Computed values

When the point defect Co_In in c-indium(III) oxide (charge -1, spin 3/2, on the In site with 6 O at a mean 2.19 Å, about C2 symmetry, nucleus: In with 6 O at 2.11 to 2.25 Å, 3.83 Å from the atom with the most spin, mean of 2 alike) is calculated with DD-PBE0 on HSE06 geometries (remark: rough, as it's sensitive to the k-mesh; the isotropic part lacks core polarization), the indium-115 isotropic HFC constant is 8.17 MHz and the anisotropic ¹¹⁵In hyperfine interaction constant b (A∥ = a + 2b) is 0.51 MHz.